V_O in a-In-Ga-Zn-O (In:Ga:Zn = 2:1:1); HSE06 + transition-state theory with r²SCAN prefactors (remark: a learned potential made the glass; not checked against measurements); standard deviation over samples of the activation energy of the defect's diffusivity (charge +2, 100 to 400 °C): 0.18 eV
V_O defect in amorphous Ga-Zn oxide, Ga/Zn = 1/5; DD-PBE0 + transition-state theory with r²SCAN prefactors (remark: a learned potential made the glass; not checked against measurements); standard deviation over samples of the activation energy of the defect's diffusivity (charge +2, 100 to 400 °C): 0.13 eV
missing oxygen atom in a low-density amorphous InGaZnO4 network of 4.75 g/cm³; HSE06 (relaxed in HSE06) + transition-state theory with r²SCAN prefactors (remark: a learned potential made the glass; not checked against measurements); standard deviation over samples of the activation energy of the defect's diffusivity (charge +2, 100 to 400 °C): 0.16 eV
interstitial H in amorphous In-Ga-Zn oxide (In:Ga:Zn = 3:1:2); HSE06 + transition-state theory with r²SCAN prefactors (remark: a learned potential made the glass; the activation energy is too high, to judge by measurements); standard deviation over samples of the activation energy of the defect's diffusivity (charge +1, 100 to 400 °C): 0.18 eV